Computed values

| Compound | Symmetry | Case | Theory | Remark | E_surf [J/m^2] | experiment |
|---|---|---|---|---|---|---|
| ordered PdGe0.5Si0.5 | Pmn2_1 | (100) surface plane, slab thickness = 3.5 Å | MACE-MPA-0 (machine-learned potential) | - | 0.93 | - |
| ferroelectric NaNO2 | - | (010) surface plane, slab thickness = 13.6 Å | DFT-PBE | doubtful: it includes the strain energy of another functional's geometry | 0.32 | - |
| AgSe | F-43m | (110) surface plane, slab thickness = 19.0 Å | DFT-PBE | - | 0.24 | - |
| Fe2Ni3 | C2/m | (100) surface, 10.6 Å film | MACE-MPA-0 (machine-learned potential) | - | 2.55 | - |
| cubic ZrC | - | (110) surface plane, slab thickness = 6.6 Å | DFT-PBEsol | - | 3.41 | ZrC (Fm-3m): mean surface energy = 0.9 J/m² |
| TiMo2 | P2_1/m | (010) surface plane, slab thickness = 8.8 Å | DFT-PBEsol | - | 2.72 | - |
| TiSi | Cmmm | (010) surface plane, slab thickness = 8.3 Å | DFT (LDA) | doubtful: it includes the strain energy of another functional's geometry | 1.50 | - |
| TiCrN2 | P4/mmm | (110) surface, 4.2 Å film | PET-OMat-S (machine-learned potential) | - | 0.94 | - |
| Li2AuGa | F-43m | (110) surface, 4.4 Å film | r2SCAN+D3(BJ) | doubtful: it includes the strain energy of another functional's geometry | 0.98 | - |
| Ga3PAsSb | P3m1 | (11-20) surface plane, slab thickness = 8.0 Å | MACE-MPA-0 (machine-learned potential) | - | 0.47 | - |
| HfGeO4 | Cmmm | (100) surface plane, slab thickness = 9.9 Å | BLYP | doubtful: it includes the strain energy of another functional's geometry | 0.76 | - |
| O3-type NaCrS2 | R-3m | (11-20) surface, 5.3 Å film | r2SCAN+rVV10 | doubtful: it includes the strain energy of another functional's geometry | 1.21 | - |
| GaAlS3 | C2/m | (100) surface plane, slab thickness = 22.7 Å | revPBE | doubtful: it includes the strain energy of another functional's geometry | -0.11 | - |
| MgInAlO4 | R3m | (11-20) surface plane, slab thickness = 4.9 Å | MACE-MPA-0+D3(BJ) (machine-learned potential) | - | 1.46 | - |
| ZrWN2 | P-6m2 | (11-20) surface plane, slab thickness = 3.7 Å | PET-OMAD-S (machine-learned potential) | - | 1.37 | - |
| HfNbCN | R3m | (11-20) surface plane, slab thickness = 6.4 Å | DFT-PBEsol | doubtful: it includes the strain energy of another functional's geometry | 3.30 | - |
| sinoite (Si2N2O) | - | (010) surface plane, slab thickness = 5.5 Å | DFT-PBEsol | doubtful: it includes the strain energy of another functional's geometry | 2.28 | - |
| alpha-KBH4 | F-43m | (001) surface plane, slab thickness = 10.0 Å | PBEsol+D3(BJ) | doubtful: it includes the strain energy of another functional's geometry | 0.24 | - |
| Ga2CS | R3m | (11-20) surface plane, slab thickness = 7.0 Å | DFT-PBEsol | - | 1.13 | - |
| delafossite CuInO2 | - | (10-10) surface plane, slab thickness = 5.7 Å | PET-OMAD-S (machine-learned potential) | - | 1.32 | - |
| ordered Cd0.5Zn0.5S | P3m1 | (11-20) surface plane, slab thickness = 5.9 Å | revPBE | doubtful: it includes the strain energy of another functional's geometry | 0.30 | - |
| RuCoNiCu | I-4m2 | (100) surface plane, slab thickness = 7.1 Å | DFT-r2SCAN | doubtful: it includes the strain energy of another functional's geometry | 2.52 | - |
| ordered Ge0.25Si0.75O2 | Immm | (010) surface plane, slab thickness = 9.0 Å | PET-OMat-S+D3(BJ) (machine-learned potential) | - | 1.58 | - |
| FeNiS4 | P2/m | (110) surface plane, slab thickness = 10.8 Å | DFT (LDA) | doubtful | 0.66 | - |
| Mn2ZnAl | P4/mmm | (110) surface, 5.7 Å film | PET-OMat-S (machine-learned potential) | - | 1.67 | - |
| AuCuIn4 | I422 | (100) surface plane, slab thickness = 13.6 Å | DFT-PBEsol | - | 0.74 | - |
| Zn2Sn2GeO8 | C2/m | (100) surface plane, slab thickness = 10.4 Å | MACE-MPA-0 (machine-learned potential) | - | 0.26 | - |
| ordered Sc0.8In0.2N | I4/m | (001) surface plane, slab thickness = 6.8 Å | r2SCAN+rVV10 | doubtful: it includes the strain energy of another functional's geometry | 1.47 | - |
| ZrVC2 | P4/mmm | (110) surface plane, slab thickness = 6.7 Å | PET-OMat-S (machine-learned potential) | - | 1.07 | - |
| PdSi | P2_13 | (001) surface plane, slab thickness = 4.9 Å | DFT-PBE | - | 0.58 | - |
| Ba2ZrS4 | I4/mmm | (100) surface plane, slab thickness = 4.9 Å | PET-MAD-S 1.6 (machine-learned potential) | - | 0.44 | - |
| Ti3Nb | I4/mmm | (100) surface plane, slab thickness = 7.8 Å | DFT-PBEsol | - | 1.90 | - |